Computed values

Within r2SCAN+rVV10, the band of the bend of SiH bonded to three Si (2 modes per cell) at the reacting site before the step O-H* + HfCl4 → O-HfCl3* + HCl on fully passivated Si(100)-2×1 with one OH on each dimer atom along one side of the row and one H on each along the other (1.2 nm² cell) (remark: not checked against measurements; this method's intensities are noisy on Si and Ge, and weak ones by twofold or more) is found to have an out-of-plane IR intensity per cell of 0.2 km/mol.

The band of the C-C stretch of CH bonded to two C (mixed with the bend of CH bonded to two C; skeletal bend at Si bonded to C and three O; the 3rd highest in wavenumber of 4 such; one mode per cell) at the reacting site after the step O-H* + SiPh(OMe)3 → O-SiPh(OMe)2* + MeOH on α-cristobalite SiO2(101) with 4.9 single silanols per nm² (1.6 nm² cell) was studied in r2SCAN+rVV10 (remark: not checked against measurements; the product may have lower forms), where its out-of-plane IR intensity per cell equals 0.7 km/mol.